Computed values

amorphous SiO2 with 4.1 F per nm², etch step (*O)SiF3 + FNO(g) → *ONO + SiF4(g) (FNO breaking the last Si-O back bond; once the site has reacted with 2 HF), at the Si that starts bonded to F at 1.56, F at 1.57, F at 1.57 and O at 1.60 Å, whose 1.60 Å bond breaks, 1.45 nm² cell / r2SCAN+rVV10 (remark: not checked against measurements; one patch of a glass that a learned potential made; one site of one small amorphous model; the surface is metastable, as it has a lower form) / adsorption energy E_ads before reaction (negative = exothermic): -0.40 eV / reaction energy from separated reactants to separated products: 0.21 eV / energy of the separated products relative to the separated reactants for the best site found: -0.01 eV / reaction energy ΔEr (free reactants to adsorbed products, desorption excluded): -0.02 eV
RuSi in Pm-3m, vacancy-mediated migration of vanadium, substitutional on the Si site, paired with V_Si / optB86b-vdW on r2SCAN geometries (remark: the same calculation in r2SCAN missed its lab check; the lone guest isn't fully relaxed; a moment differs between the k-meshes) / activation energy of diffusion at a fixed vacancy concentration: 3.53 eV
hydroxylated β-Ga2O3(010) with a terminal-OH coverage of 5.8 per nm² and a bridging-OH coverage of 5.8 per nm², reaction O-GaMe2* + OH → O-GaMe(OH)* + Me (ligand's substitution by a radical; following O-H* + GaMe3 → O-GaMe2* + CH4; the grafted Ga is bonded to one O and one OH of the surface), 1.37 nm² supercell / HSE06-D3(BJ)//r2SCAN+rVV10 (remark: not checked against measurements; an electron probably moves on adsorption; the surface has already gained unpaired spins) / E_ads before reaction (negative = bound): -1.61 eV
zinc-blende ZnS in F-43m, vacancy of Zn, net spin 0 μB at charge 0 and 1 μB at charge -1 / HISS (remark: one charge is never the lowest (negative U); one vibration describes it poorly; such barriers missed their lab check, and real ones can be far lower) / classical barrier to electron trapping by the defect in charge state 0, from configuration-coordinate curves: 0.00 eV
Sr-substituted polar orthorhombic HfO2 with Sr on 6.25% of cation sites and 3.12% of the O sites vacant to compensate it, film orientation (001), 0% biaxial strain, single quasi-random Hf30Sr2O62 supercell, lowest unconstrained path located for switching 32 formula units / LDA (remark: not checked against measurements) / polarization reversal barrier: 29.0 meV per formula unit
surface step HF_ads → F_ads + H_ads on C54-TiSi2(111) (Si-terminated) with 15.4 F per nm² preadsorbed, supercell area of 1.36 nm² / harmonic transition-state theory on RPBE//rev-vdW-DF2 (remark: the layer has a lower arrangement that the search missed; the surface itself rearranges; counts from the reactant's rearranged layer; may include a further rebuilding of the surface) / log10 of the unblocked reaction probability per gas-surface encounter at 300 °C (no blocking by the layer): -9.4
a-GaZnO (Ga:Zn = 2:1), Ga atom (bonded to 4 O; 3.85 Å from the defect) at an O vacancy (charge 0; the missing O was bonded to 2 Ga and 1 Zn; nearest metals Ga at 1.7 Å, Zn at 1.7 Å, Ga at 2.4 Å, Ga at 3.2 Å and Ga at 3.5 Å) / r2SCAN (remark: not checked against measurements; a learned potential made the glass; with the core hole its sign may differ) / Ga 1s XPS binding energy shift (initial-state approximation) referenced to the mean of all Ga sites in the defect-free film: 0.56 eV / defect-induced initial-state shift in the Ga 1s binding energy of the same atom: 0.19 eV
fluorinated monoclinic HfO2(-111) at a coverage of 18.3 F nm⁻², one impact of a neutral 50 eV Ar atom, impact at θi = 75°, aimed 1.62 Å off F lying 0.6 Å above the top and 1.93 Å off F lying 1.8 Å above the top, slab held at 0 K, depths counted downward from the highest host atom, negative above it / r2SCAN molecular dynamics (remark: one trajectory, not a mean) / projectile depth after 25.9 fs: -2.94 Å / projectile depth after 30.1 fs: -2.78 Å / projectile depth after 51.8 fs: -2.31 Å / projectile depth after 70.3 fs: -2.38 Å / projectile depth after 88.8 fs: -3.13 Å / projectile depth after 113 fs: -4.34 Å
zinc-blende SiGe, complex of a B-on-Ge substitution and a P-on-Si substitution, an ordered alloy, charge 0, C3v symmetry, local vibrational mode: the 2nd highest of 5 / r2SCAN / ¹¹B→¹⁰B isotope shift of the harmonic frequency for the defect's B atom: 19.7 1/cm
single Ga atom adsorbed on monolayer WSe2 / transition-state theory on rev-vdW-DF2 with r2SCAN+rVV10's prefactor (remark: the same calculation in r2SCAN+rVV10 missed its lab check on barriers) / hopping rate per path in the easiest direction at 25 °C: 1.1e+10 s⁻¹ / hopping rate per path in the easiest direction at 100 °C: 2.9e+10 s⁻¹
tin-doped ZrO2 in the polar Pca2_1 phase, Sn on 6.25% of cation sites, film orientation (001), biaxial strain 0%, one Zr30Sn2O64 SQS, switching path: uniform, polar ↔ spacer layer swap / LDA (remark: the same calculation in r2SCAN+rVV10 missed its lab check; real films switch at far lower fields) / Ec,int from the path's maximum slope, forward direction: 9.9 MV/cm / homogeneous-switching coercive field from the path's steepest slope, backward: 9.9 MV/cm
amorphous silicon nitride with excess silicon and 13 at.% incorporated H (SiN:H, simulated as Si52N56H16), reaction Si-H + HCl → Si-Cl + H2 of one molecule with one Si-H bond, at one 1.5 Å bond picked for a low transition state and for a low product, with the attacked Si bonded to 1 H, 2 N and 1 Si, and the leaving H to 1 Si, at the transition state / r2SCAN+rVV10 (remark: the glass is a bond-switching model) / attacked-Si Bader charge: 1.87 e / partial charge (Bader) on the leaving H: -0.19 e / AIM charge on the chlorine atom from the reactant molecule: -0.72 e / QTAIM charge of the transferred H atom: 0.16 e
amorphous SiBCN network in which 8% of the atoms are hydrogen (simulation cell Si28B24N54C8H10), one NO molecule, at one cell's bottleneck, in a ring of 2 Si, 5 B, 2 C and 5 N atoms, centred 1.23 Å from the nearest atom of the undisturbed glass, closest contact O to H 1.81 Å / r2SCAN+rVV10 (remark: the glass is a bond-switching model; the search can miss sites where the gas takes an electron or reacts; for the intact gas, which may also react with the glass) / jump length across the barrier: 3.1 Å / largest net host-atom displacement for the hop across the barrier: 0.6 Å / migration energy Em for that individual jump from its shallower side, computed with coarser settings: 0.21 eV / migration energy Em for that individual jump from its deeper side, computed with coarser settings: 1.74 eV
AlTa2C in P63/mmc, vacancy-mediated migration of Hf, starting from Hf_Al + V_Al, lowest-energy pair with Hf moved to the Ta site / RPBE on r2SCAN geometries (remark: not checked against measurements; activation energies built on it missed their lab check) / migration barrier within the (001) plane: 1.27 eV / highest saddle-point energy for solute jumps, relative to the most stable solute–vacancy pair: 1.27 eV
amorphous multicomponent oxide with In, Ga and Zn cations in a mole ratio of 1:1:2, O atom (bonded to 2 In, 1 Ga and 1 Zn at 1.89 to 2.27 Å), defect-free quenched configuration #8 / LAK on r2SCAN geometries (remark: such values missed their lab check; a learned potential made the glass) / ¹⁷O NMR quadrupolar coupling parameter C_Q: -2.63 MHz
zinc-blende GaAs in F-43m, complex of an O-on-As substitution and a Si-on-Ga substitution, charge 0, Cs symmetry, local vibrational mode: the 4th highest of 4 / r2SCAN / fraction of the mode's kinetic energy localized on the defect's Si atom: 0.62 / fraction of the mode's kinetic energy localized on the defect's O atom: 0.13 / fractional contribution to the mode kinetic energy from a Ga neighbour 1.97 Å away from the O of the defect: 0.10 / modal KE fraction (As neighbour, 2.52 Å from defect Si): 0.04 / mode kinetic energy fraction on As at 2.38 Å from the defect Si atom (higher value of 2 such neighbors): 0.02 / KE(As)/KE(mode) for As at 2.38 Å from defect Si (lower ratio of 2 such atoms): 0.02
amorphous multicomponent oxide with In, Ga and Zn cations in a mole ratio of 1:3:6, O atom (bonded to 2 Ga and 1 Zn; 3.79 Å from the defect) at interstitial H (charge -1; as H on metal; nearest metals Zn at 1.7 Å, Ga at 1.9 Å, Zn at 2.1 Å, Ga at 2.4 Å and Zn at 2.9 Å) / HSE06 on r2SCAN geometries (remark: such values missed their lab check; a learned potential made the glass; usually not the lowest form at this charge) / ¹⁷O NMR quadrupolar coupling parameter C_Q: 4.86 MHz
Σ7(321)[-111] symmetric tilt GB of CsCl-type NiAl with Mn replacing Al, 1.09 at/nm² of solute / r2SCAN / shortest Mn-Ni contact: 2.50 Å / shortest Mn-Al contact: 2.68 Å / Bader partial charge on the Mn solute: 0.64 e / expansion normal to the boundary relative to the clean boundary: 0.01 Å / magnetic moment of the Mn impurity: 3.84 Bohr magnetons
α-Al2O3 in R-3c, C on O's site next to a vacancy of O, net spin 1 μB at charge -1 and 0 μB at charge -2, in a metastable form at charge -2 / HSE06 (remark: such barriers missed their lab check, and real ones can be far lower) / classical barrier to electron trapping by the defect in charge state -1, from configuration-coordinate curves: 0.33 eV / nonradiative electron capture barrier in the Marcus approximation, charge state -1 before capture: 0.36 eV
a-GaZnO (Ga:Zn = 1:1), Ga atom (with a share of the trapped electrons; neighbours O at 1.90, 1.90 and 1.92 Å; nearest metal Zn at 2.34 Å; 1.37 Å from the defect) at an O vacancy (charge 0; the missing O was bonded to 2 Ga and 1 Zn; nearest metals Ga at 1.4 Å, Zn at 1.9 Å, Ga at 2.0 Å, Ga at 3.3 Å and Ga at 3.4 Å) / r2SCAN (remark: such values missed their lab check; a learned potential made the glass) / ⁷¹Ga NMR quadrupolar coupling parameter C_Q: -16.8 MHz / ηQ: 0.71
entrance-channel complex of the gas-phase Hf(OH)3I + H2O → Hf(OH)4 + HI protolysis, spin multiplicity 1 / ωB97X-D3(BJ) / length of the Hf–I bond that is cleaved in the reaction: 2.77 Å / bond order (Mayer) of the Hf–I bond broken on going from reactants to products: 0.84 / length of the H–O bond that is cleaved in the reaction: 0.97 Å / bond order (Mayer) of the H–O bond broken on going from reactants to products: 0.95 / distance between the Hf and O atoms that become bonded in the reaction: 2.37 Å / MBO(Hf–O) for the bond formed during the reaction: 0.34
substitutional Hf on an Ga site near the amorphous HfO2/amorphous InGa3Zn2O8 interface, 5-coordinated site (all O) in amorphous InGa3Zn2O8, 3.8 Å away from interface 1 / TASK (remark: one site in one model; shallow levels aren't counted) / thermodynamically stable charge state for all Fermi levels in the gap of amorphous InGa3Zn2O8: 1 e
rutile GeO2, Ag-on-Ge substitution, spin-polarized, total moment 0 μB at charge state +1 and 1 μB at charge state 0, not the lowest-energy structure but a metastable one at charge state +1 / r2SCAN (remark: such values missed their lab check) / emission bandwidth at 0 K for electron capture by a center of charge +1: 0.59 eV
polar orthorhombic (Pca21) ZrO2 with La on 6.25% of the cation sites and F on 3.12% of the anion sites, stress-free, one quasi-random Zr30La2O62F2 cell, uniform polarization reversal with the polar and spacer layers swapping roles / HSE06 on r2SCAN+rVV10 geometries (remark: not checked against measurements) / polarization reversal barrier: 45.8 meV per formula unit
a-InZnO (In:Zn = 1:5), H atom (neighbours Zn at 1.75 Å (which has 3 O), Zn at 1.80 Å (3 O); nearest O at 2.70 and 2.79 Å) at an O vacancy holding one H (charge 0; as H on metal; the missing O was bonded to 1 In and 3 Zn; nearest metals Zn at 1.9 Å, Zn at 2.2 Å, Zn at 2.2 Å, In at 2.7 Å and Zn at 3.1 Å) / r2SCAN (remark: a learned potential made the glass; it may ionize in a larger cell; this form is never the stable one in HSE06) / local s spin magnetization inside the PAW sphere: 0.006 electrons
Mo at the Σ3 (111)[1-10] symmetric tilt grain boundary in fcc Ir, one solute atom per 0.77 nm² / r2SCAN (remark: only its sign was checked against measurements) / Rice-Wang change in work of separation per solute atom, solute at its most stable site on either fracture surface (negative if embrittling): -0.26 eV / W_sep(segregated) − W_sep(clean), solute at the lowest-energy site on either fracture surface: -0.05 J m⁻²
bare Rh(111), ordered monolayer of the thiol C10H5F17S (R-SH → RS* + ½ H2, R = 1H,1H,2H,2H-perfluorodecyl) / r2SCAN+rVV10 on rev-vdW-DF2 geometries (remark: this kind of calculation missed its lab check) / SAM packing density with the lowest energy per adsorbate (2.3 vs 2.68 vs 3.22): 3.22 molecules/nm²
Zn2SnO4 (P4122) with Zr on 3.12% of the Zn sites (7.7×10²⁰ cm⁻³), periodic array of neutral dopants, site beside 6 O, at the undoped r2SCAN lattice, site symmetry 2, no spin-orbit coupling / TASK on r2SCAN geometries (remark: the same calculation in HSE06 missed its lab check; another form is close in energy, and other methods may prefer it) / theoretical doped-minus-undoped band gap difference using the host-like band edges: -0.070 eV
HF adsorbate on D0₂₃-type ZrAl3(110), Al termination / RPBE//rev-vdW-DF2 (remark: the same calculation in rev-vdW-DF2 missed its lab check; some starts fell apart, so it may be short-lived) / adsorption energy, with more negative values meaning stronger binding: -0.08 eV
bare Mo(110) surface, band of the C-O stretch of O bonded to C and two Mo (the lower in wavenumber of 2 such; one mode per cell) at the reacting site after the step W(CO)6 → W(CO)5* + CO*, 1.1 nm² surface cell / rev-vdW-DF2 (remark: the product may have lower forms) / ⟨d⟩ of the stretching bonds: 1.362 Å
wurtzite AlN in P63mc, Mg on Al's site next to Zr on Al's site, in its lowest form at each charge / HSE06 (remark: its two charges lie on unlike sites or axes; not checked against measurements) / transition level ε(+/0) measured from the VBM: 0.23 eV / pressure coefficient of ε(+1/0) − EV: -6 meV/GPa / linear pressure coefficient of E_CBM − ε(+1/0): 50 meV/GPa
P-for-C substitution in the near-interface region of SiO2 on polar-oriented 4H-SiC, in 4H-SiC at a depth of 1.2 Å from its Si-face (0001) interface with SiO2 (no. 1), 4 Si in the site's first shell / HSE06 (remark: one site in one model; one charge is only metastable; includes a wider rearrangement of the stack; its depth differs with its charge; this method missed its lab check; includes rebonding) / ΔQ (+1/-1): 10.5 amu^½ Å